Computed values

When one impact of a neutral 50 eV Ar atom on uncovered W(110) substrate (normally incident on a substrate at 0 K, aimed 0.1 Å off the outermost tungsten atom, along a line 0.10 Å from top-layer tungsten and 1.48 Å from tungsten 2.1 Å beneath the top, when the projectile experiences its largest force) is calculated with RPBE on r2SCAN geometries (remark: not checked against measurements; one trajectory, not a mean), the potential energy (relative to the slab at rest and the projectile far away) is 42.75 eV.
We ran PBEsol on r2SCAN geometries on one impact of a neutral 6.8 eV Xe atom on uncovered Pt(111) substrate (30° off-normal incidence, aimed along a line 1.38 Å from one top-layer Pt atom and 1.69 Å from another, substrate temperature 0 K, at the instant of maximum force on the projectile) (remark: not checked against measurements; one trajectory, not a mean) and found that its potential energy (relative to the slab at rest and the projectile far away) is 3.13 eV.
When one impact of a neutral 50 eV Ar atom on Si(100)-(2×1):Cl with one Cl per dimer Si atom (incident at 55° from the normal, on a line that passes 1.76 Å from Cl 1.9 Å above the top and 0.50 Å from Cl 1.9 Å above the top, slab at 0 K, at the moment of the greatest force on the projectile) is calculated with r²SCAN (remark: not checked against measurements; one trajectory, not a mean), the potential energy (relative to the slab at rest and the projectile far away) is 21.65 eV.